Computed values

isolated slab of 6 cation layers cleaved from bulk rutile TiO2 (P42/mnm) along the (110) plane, dopants in the surface cation layer: 1 Hf for Ti in a bare 2×1 cell of 38 Å² by LDA on r2SCAN+rVV10 geometries (remark: not checked against measurements) → solution energy (taking up monoclinic HfO2 and giving off rutile TiO2) 0.623 eV per Hf, change on doping in the vacuum-level step (face near the dopants minus far face) 0.19 eV
a free-standing (110) film of 6 cation layers cut from rutile (P42/mnm) GeO2, 2×1 cell, bare, doped with 1 Hf for Ge per 36 Å² cell, dopants in the second cation layer by LDA on r2SCAN+rVV10 geometries (remark: not checked against measurements) → solution energy (taking up monoclinic HfO2 and giving off rutile GeO2) 1.304 eV per Hf, change on doping in the vacuum-level step (face near the dopants minus far face) -0.06 eV